* Rb3Te2Se (space group #143): PBEsol+D3(BJ) (remark: doubtful: it includes the strain energy of another functional's geometry) mixing energy relative to RbSe and RbTe in the P-62m structure 6.806 meV per atom